DFT results

Formula; Theory; Remark; Distance to the nearest F atom (at the easiest hop's saddle) [Å]; Height above the clean surface's outermost atom (at the easiest hop's saddle) [Å]; Bader charge (at the easiest hop's saddle) [e]; Magnitude of its Hirshfeld spin moment (at the easiest hop's saddle) [μB]
a single Al adatom on TiN(111), with a full layer of F in the places of the next N; r2SCAN+rVV10; an idealized termination; 1.89; 1.84; 1.00; 0.00
single Sb adatom on F-terminated Si(111) (one F per surface Si atom); r2SCAN+rVV10; an idealized termination; 3.52; 2.98; 0.05; 2.90